Compound, Symmetry, Method, "Resistivity times mean free path, ρλ (mean over directions) [10⁻¹⁶ Ω m²]", "Resistivity times mean free path, ρλ (in the basal plane) [10⁻¹⁶ Ω m²]", "Resistivity times mean free path, ρλ (along c) [10⁻¹⁶ Ω m²]", Poisson's ratio (Hill average), Longitudinal speed of sound in a polycrystal [km/s], Transverse speed of sound in a polycrystal [km/s]
rhombohedral CaYS2, R-3m, PBEsol, 16.44, 14.57, 22.11, 0.235, 6.272, 3.692
tetragonal TiPd2Sn, I4/mmm, PBEsol, 19.68, 19.86, 19.36, 0.424, 4.549, 1.651
ZnYSn2, I4/mmm, PBEsol, 13.65, 12.73, 15.96, 0.244, 4.182, 2.434
rhombohedral V2RhC, R3m, PBEsol, 10.22, 8.185, 20.30, 0.316, 7.106, 3.684
hexagonal LaPtAs, P-6m2, PBEsol, 29.18, 31.01, 26.10, 0.329, 4.059, 2.048
tetragonal ordered InTe0.5Se0.5, P4mm, PBEsol, 13.42, 12.03, 17.41, 0.343, 3.079, 1.506
tetragonal ZrPt2Ag, I4/mmm, PBEsol, 14.90, 18.29, 10.88, 0.319, 4.631, 2.389
tetragonal TaNbWCu, P4mm, PBEsol, 8.316, 8.784, 7.515, 0.353, 4.737, 2.256